First-principles data

Task: estimate the GGA-PBEsol result for the band of the S-H stretch of weakly hydrogen-bonded SH bonded to Mo (one mode per cell) at the reacting site after the step O-MoOCl3* + H2S → O-MoOCl2(SH)* + HCl (earlier: MoOCl4 binds at O-H and loses Cl as HCl) on α-cristobalite SiO2(101) with 4.9 single silanols per nm² (1.6 nm² cell) (remark: the product may have lower forms).
Answer: mean length of the stretching bonds 1.363 Å

Task: estimate the HSE06 ΔSCF on r2SCAN+rVV10 geometries result for a C atom (bonded to O and 2 C) of intact adsorbed acetone on fluorinated monoclinic HfO2(-111), with 18.3 F per nm² (coverage 0.76 per nm²) (remark: not checked against measurements; the surface is metastable, as it has a lower form; a bond of the surface opens; less sure, as electrons probably drifted into a level that the hole pulls down).
Answer: core-level C 1s binding-energy shift (relative to C bonded to O and 2 C in gaseous acetone) 1.54 eV